First-principles data

[r2SCAN+rVV10] C₁₂H₁₃ClN₂O₄ (space group P-1): average QTAIM atomic volume of C = 9.3 Å3, average QTAIM atomic volume of H = 3.9 Å3, average QTAIM atomic volume of O = 17.3 Å3, average QTAIM atomic volume of N = 14.5 Å3, average QTAIM atomic volume of Cl = 32.9 Å3
[r2SCAN+U] Cu₃SrLi₄F₁₂ (space group Im-3): average QTAIM atomic volume of Li = 2.7 Å3, average QTAIM atomic volume of Sr = 15.0 Å3, average QTAIM atomic volume of Cu = 9.9 Å3, average QTAIM atomic volume of F = 12.3 Å3
[r2SCAN meta-GGA] Rh₂RuTi (space group P4/mmm): average QTAIM atomic volume of Ti = 8.8 Å3, average QTAIM atomic volume of Ru = 15.6 Å3, average QTAIM atomic volume of Rh = 15.7 Å3
[r2SCAN+rVV10] C₁₂H₁₂FN₅O₃ (space group P-1): average QTAIM atomic volume of C = 8.8 Å3, average QTAIM atomic volume of H = 4.0 Å3, average QTAIM atomic volume of O = 17.2 Å3, average QTAIM atomic volume of N = 15.1 Å3, average QTAIM atomic volume of F = 14.8 Å3
[r2SCAN meta-GGA] RhSi₃P₂ (space group P1): average QTAIM atomic volume of Rh = 18.6 Å3, average QTAIM atomic volume of Si = 12.1 Å3, average QTAIM atomic volume of P = 22.3 Å3
[r2SCAN+U] Ba₃FeB₃O₉ (space group R-3): average QTAIM atomic volume of Ba = 23.0 Å3, average QTAIM atomic volume of Fe = 7.7 Å3, average QTAIM atomic volume of B = 1.6 Å3, average QTAIM atomic volume of O = 14.6 Å3
[r2SCAN meta-GGA] In₅Ag₆La₃ (space group Immm): average QTAIM atomic volume of La = 24.1 Å3, average QTAIM atomic volume of Ag = 23.0 Å3, average QTAIM atomic volume of In = 24.5 Å3
[r2SCAN meta-GGA] LaIn8 (space group I4/mmm): average QTAIM atomic volume of La = 25.1 Å3, average QTAIM atomic volume of In = 26.9 Å3
[r2SCAN meta-GGA] Pt₂La₃Ge₃ (space group Cmcm): average QTAIM atomic volume of La = 22.5 Å3, average QTAIM atomic volume of Pt = 26.4 Å3, average QTAIM atomic volume of Ge = 24.0 Å3
[r2SCAN meta-GGA] Y₂DyNa₃S₆ (space group C2/m): average QTAIM atomic volume of Na = 9.3 Å3, average QTAIM atomic volume of Dy = 15.5 Å3, average QTAIM atomic volume of Y = 14.3 Å3, average QTAIM atomic volume of S = 33.2 Å3
[r2SCAN+rVV10] N₂H₈PdCl₆ (space group P2₁/c): average QTAIM atomic volume of N = 14.3 Å3, average QTAIM atomic volume of H = 2.8 Å3, average QTAIM atomic volume of Pd = 12.5 Å3, average QTAIM atomic volume of Cl = 27.6 Å3
[r2SCAN+rVV10] C₂₄H₂₈B₂CaN₁₆O₂ (space group P-1): average QTAIM atomic volume of Ca = 12.5 Å3, average QTAIM atomic volume of B = 1.4 Å3, average QTAIM atomic volume of C = 10.3 Å3, average QTAIM atomic volume of O = 20.4 Å3, average QTAIM atomic volume of N = 14.2 Å3, average QTAIM atomic volume of H = 5.8 Å3
[r2SCAN meta-GGA] Ba2Au6ZnBi (space group C2/m): average QTAIM atomic volume of Ba = 27.9 Å3, average QTAIM atomic volume of Au = 26.7 Å3, average QTAIM atomic volume of Zn = 15.0 Å3, average QTAIM atomic volume of Bi = 31.5 Å3
[r2SCAN+rVV10] IrTaSe₄ (space group Cm): average QTAIM atomic volume of Ir = 16.7 Å3, average QTAIM atomic volume of Ta = 12.7 Å3, average QTAIM atomic volume of Se = 25.7 Å3
[r2SCAN+rVV10] In₂ZnTe₂S₂ (space group P1): average QTAIM atomic volume of Zn = 15.2 Å3, average QTAIM atomic volume of In = 21.4 Å3, average QTAIM atomic volume of Te = 40.2 Å3, average QTAIM atomic volume of S = 30.4 Å3
[r2SCAN+U] juangodoyite Na₂CuC₂O₆ (space group P2₁/c): average QTAIM atomic volume of Na = 8.7 Å3, average QTAIM atomic volume of Cu = 11.5 Å3, average QTAIM atomic volume of C = 2.8 Å3, average QTAIM atomic volume of O = 15.4 Å3
[r2SCAN meta-GGA] In₂HfSc₉ (space group P4/mmm): average QTAIM atomic volume of Sc = 17.0 Å3, average QTAIM atomic volume of Hf = 45.4 Å3, average QTAIM atomic volume of In = 40.5 Å3
[r2SCAN meta-GGA] Ga₄AuNi₃La₂ (space group P-4m2): average QTAIM atomic volume of La = 21.3 Å3, average QTAIM atomic volume of Ni = 16.6 Å3, average QTAIM atomic volume of Au = 23.2 Å3, average QTAIM atomic volume of Ga = 16.6 Å3
[r2SCAN meta-GGA] Zn₂PdNi (space group P4/mmm): average QTAIM atomic volume of Ni = 12.4 Å3, average QTAIM atomic volume of Pd = 16.1 Å3, average QTAIM atomic volume of Zn = 11.2 Å3
[r2SCAN+rVV10] W3MoTe6Se2 (space group P-6m2): average QTAIM atomic volume of W = 16.1 Å3, average QTAIM atomic volume of Mo = 15.8 Å3, average QTAIM atomic volume of Te = 29.4 Å3, average QTAIM atomic volume of Se = 25.8 Å3
[r2SCAN meta-GGA] PbPdLi (space group P6₃/mmc): average QTAIM atomic volume of Li = 3.9 Å3, average QTAIM atomic volume of Pd = 24.8 Å3, average QTAIM atomic volume of Pb = 27.6 Å3
[r2SCAN+U] KCe2Br6 (space group C2/m): average QTAIM atomic volume of K = 23.5 Å3, average QTAIM atomic volume of Ce = 23.2 Å3, average QTAIM atomic volume of Br = 46.4 Å3
[r2SCAN meta-GGA] Pt₅NbMg₄ (space group P4/mmm): average QTAIM atomic volume of Mg = 5.1 Å3, average QTAIM atomic volume of Nb = 13.1 Å3, average QTAIM atomic volume of Pt = 24.5 Å3
[r2SCAN+rVV10] BiBa₂ (space group P4/nmm): average QTAIM atomic volume of Ba = 34.3 Å3, average QTAIM atomic volume of Bi = 61.1 Å3
[r2SCAN+U] Na₂CrTi₃P₆O₂₄ (space group P1): average QTAIM atomic volume of Na = 9.2 Å3, average QTAIM atomic volume of Cr = 6.8 Å3, average QTAIM atomic volume of Ti = 6.7 Å3, average QTAIM atomic volume of P = 2.8 Å3, average QTAIM atomic volume of O = 16.0 Å3
[r2SCAN meta-GGA] InLa₂Ge₂ (space group P4/mbm): average QTAIM atomic volume of La = 24.1 Å3, average QTAIM atomic volume of In = 30.5 Å3, average QTAIM atomic volume of Ge = 27.1 Å3
[r2SCAN meta-GGA] Mg3ZrNi8 (space group P3m1): average QTAIM atomic volume of Mg = 5.6 Å3, average QTAIM atomic volume of Zr = 14.1 Å3, average QTAIM atomic volume of Ni = 15.6 Å3
[r2SCAN+rVV10] Au₂HgCl₈ (space group C2/c): average QTAIM atomic volume of Hg = 20.2 Å3, average QTAIM atomic volume of Au = 19.6 Å3, average QTAIM atomic volume of Cl = 28.4 Å3
[r2SCAN+rVV10] C₁₈H₁₅BrO₃ (space group P-1): average QTAIM atomic volume of C = 9.6 Å3, average QTAIM atomic volume of H = 6.6 Å3, average QTAIM atomic volume of O = 15.7 Å3, average QTAIM atomic volume of Br = 33.5 Å3
[r2SCAN+U] PtNiAgO₄ (space group Imma): average QTAIM atomic volume of Ag = 18.4 Å3, average QTAIM atomic volume of Ni = 8.6 Å3, average QTAIM atomic volume of Pt = 13.0 Å3, average QTAIM atomic volume of O = 10.9 Å3
[r2SCAN meta-GGA] SrYAl3O7 (space group Cmm2): average QTAIM atomic volume of Sr = 16.9 Å3, average QTAIM atomic volume of Y = 13.1 Å3, average QTAIM atomic volume of Al = 3.5 Å3, average QTAIM atomic volume of O = 16.4 Å3
[r2SCAN meta-GGA] Bi₂Pd₂ScY (space group Pm): average QTAIM atomic volume of Y = 16.2 Å3, average QTAIM atomic volume of Sc = 12.6 Å3, average QTAIM atomic volume of Pd = 24.2 Å3, average QTAIM atomic volume of Bi = 32.7 Å3